DFT results

DFT (r2SCAN) gives monoclinic ScAgTiSeS<sub>3</sub> (C2/m) an average distance between S and its 4 nearest neighbours of 2.510 angstrom and an average distance between Se and its 4 nearest neighbours of 2.624 angstrom.
DFT (PBEsol) predicts that the (010) surface of La2ZnRhO6 (P21/c) (8.5 Å film) has a magnetic moment of 0.10 μB/atom.